First-principles data

| compound | case | theory | remark | result |
|---|---|---|---|---|
| alpha-cristobalite SiO2 (101) surface carrying 4.9 × 10¹⁴ single silanols/cm² | band of the antisymmetric C-H stretch of CH3 bonded to O (4 modes per cell) at the reacting site after the step O-Hf(OMe)3* + H2S → O-Hf(OMe)2(SH)* + MeOH (earlier: Hf(OMe)4 monomer binds at O-H and loses OMe as MeOH), 1.6 nm² per periodic cell | GGA-PBEsol | not checked against measurements; the product may have lower forms; rough, from few k-points | total in-plane IR intensity per cell (both components added) 59 km/mol |
| (0001) face of beta-Si3N4 carrying 6.0 NH2 sites and 6.0 NH sites per nm² | band of the antisymmetric deformation of CH3 bonded to O (mixed with the antisymmetric deformation of CH3 bonded to C; 2 modes per cell) at the reacting site after the step N-H* + Hf(MeCp)2Me(OMe) → N-Hf(MeCp)2(OMe)* + CH4, 1.5 nm² per periodic cell | r2SCAN+rVV10 | not checked against measurements; the product may have lower forms | IIR per cell (E ⊥ surface) 3.6 km/mol |
| Au(111) with no preadsorbed species | band of the rock of CH3 bonded to Si (mixed with the antisymmetric Si-C stretch of CH3 bonded to Si; the 3rd highest in wavenumber of 3 such; 2 modes per cell) at the reacting site after the step SiMe3(NMe2) → SiMe3* + NMe2*, 1.2 nm² per periodic cell | GGA-PBEsol | not checked against measurements; the real surface's full reconstruction is left out; the product may have lower forms | IIR per cell (E ⊥ surface) 0.0 km/mol |
| Ru(0001) with no preadsorbed species | band of the Mo-Cl stretch of Cl bonded to Mo and Ru (one mode per cell) at the reacting site before the step MoCl3* → MoCl2* + Cl* (earlier: MoCl5 dissociates at its bond to Cl, then the fragment gives Cl to the face), 1.0 nm² per periodic cell | rev-vdW-DF2 | not checked against measurements; other bonds also changed, which the equation doesn't show | IIR per cell (E ⊥ surface) 1.9 km/mol |
| aminated monoclinic HfO2(001) with 3.8 bridging NH2 and 3.8 bridging OH per nm² | band of the O-H stretch of hydrogen-bonded OH bonded to two Hf (one mode per cell) at the reacting site before the step N-H* + SiMe3(NMe2) → N-SiMe3* + HNMe2, 1.1 nm² per periodic cell | GGA-PBEsol | not checked against measurements; rough, from few k-points | total in-plane IR intensity per cell (both components added) 2600 km/mol |
| H-covered Ge(001)-2×1, with its top layer of Si | band of the scissor of SiH2 bonded to two Ge (2 modes per cell) at the reacting site before the step H* + H* → H2(g) (with both atoms from the first of two neighbouring top atoms that aren't dimerised (SiH-H and SiH-H); each site atom also has an outer H), 2.6 nm² cell | rev-vdW-DF2 | not checked against measurements | IIR per cell (E ⊥ surface) 29 km/mol |
| Si(001)-2×1 with all other surface sites capped by Cl | band of the Si-Si stretch of SiH bonded to two Cl and Si (mixed with the motion of the slab's own bonds; symmetric Si-Cl stretch of Cl bonded to Si; one mode per cell) at the reacting site after the step SiHCl3(g) → SiHCl2* + Cl* (at the two atoms of one dimer (bare Si and bare Si)), 2.4 nm² per periodic cell | rev-vdW-DF2 | not checked against measurements; the product may have lower forms; less sure, as it couples to atoms that were held | IIR per cell (E ⊥ surface) 1.9 km/mol |
| α-Al2O3(0001) (hydroxylated, bridging OH: 15.3 nm⁻²) | band of the O-H stretch of OH bonded to two Al (2 modes per cell) at the reacting site before the step O-H* + (O)2HfCl2* → (O)3HfCl* + HCl (earlier: HfCl4 binds at O-H and loses Cl as HCl, then the grafted group loses Cl as HCl to another O-H), 1.4 nm² per periodic cell | r2SCAN+rVV10 | not checked against measurements | IIR per cell (E ⊥ surface) 25 km/mol |
| Cu(100) with no preadsorbed species | band of the antisymmetric deformation of CH3 bonded to Si (mixed with the antisymmetric deformation of CH3 bonded to N; umbrella of CH3 bonded to N; 7 modes per cell) at the reacting site after the step SiMe3(NMe2) → SiMe3* + NMe2*, 1.0 nm² per periodic cell | r2SCAN+rVV10 | not checked against measurements; the product may have lower forms | IIR per cell (E ⊥ surface) 1.4 km/mol |